Simulation summary

Ag2AuSb (space group I4/mmm) / r2SCAN meta-GGA / V$_{zz}$ at the Ag nucleus -0.53 ×10²¹ V/m² / EFG asymmetry parameter η at the Ag site 0.00 / V$_{zz}$ at the Sb nucleus -2.17 ×10²¹ V/m² / EFG asymmetry parameter η at the Sb site 0.00 / Sb quadrupolar coupling magnitude 28.5 MHz / highest pure quadrupole resonance frequency of antimony 8.55 MHz
NaMnSeS (space group Pmmn, No. 59) / HSE06 hybrid DFT / calculated minimum direct band gap 0.96 eV
La4Ga6O15 (space group Ima2) / r2SCAN meta-GGA / mean Bader charge on lanthanum atoms 2.22 e / mean Bader charge on gallium atoms 1.91 e / mean Bader charge on oxygen atoms -1.35 e
TaPd$_2$Au$_6$ (space group C2/m, No. 12) / r2SCAN meta-GGA / R at λ = 450 nm 65 % / R at λ = 550 nm 59 % / R at λ = 633 nm 54 % / R at λ = 650 nm 55 %